Calculated properties

Calculations on the (010) surface of MgCd2C3N6 (C2/m) (15.5 Å film) with r2SCAN+rVV10 (remark: doubtful: it includes the strain energy of another functional's geometry) yield a surface energy γ of 0.8 J/m2.

With SevenNet-l3i5 (machine-learned potential), we obtain for GeLaPt(110) (I41md, No. 109) (6.1 Å thick film) a surface energy γ of 0.9 J/m2.